Formula; Space group; Case; Method; Largest atomic spin magnetic moment [Bohr magnetons]
zinc-blende InP; F-43m; Co substituting for In, 1 in 16; PBEsol; 1.276
Sr2CuOsO6; I4/m; (100) surface, 5.3 Å film; HISS; 0.483
YTiSi2O7; C2; -; r²SCAN; 0.772
In2Ga4P5Sb; No. 8; point defect Vac_In (q = 0) (next to 4 P), 36-atom supercell; r²SCAN0; 0.374